Computed values

With DD-r²SCAN, we obtain for the (P(Te)–V(Zn)) defect complex in ZnTe [F-43m] (lowest-energy configuration for each charge state) (remark: the pair may not be bound; not checked against measurements) a relaxation volume (charge -2, Fermi level at the valence band top) of -25.5 Å³, a relaxation volume (charge -2, Fermi level at the conduction band bottom) of -59.3 Å³, a slope of the formation energy with tensile biaxial strain in the (001) plane (charge -2, Fermi level at the valence band top) of 74 meV/% and a slope of the formation energy with tensile strain under uniaxial stress along [110] (charge -2, Fermi level at the valence band top) of 37 meV/%.